First-principles data

Mg3N2 (P63/mmc) / r2SCAN / formation energy -0.85 eV/atom; vs experimental value: Mg3N2 (Ia-3): formation enthalpy -463.2 kJ/mol (298 K)
HgTe (F-43m), Se substituting for Hg, 1 in 16 / HSE06 / computed widest band gap in the vicinity of the Fermi level 0.680 eV / computed energy separation between the highest filled and lowest empty states 0.680 eV; vs experimental value: undoped HgTe (F-43m): band gap 0.0 eV (300 K)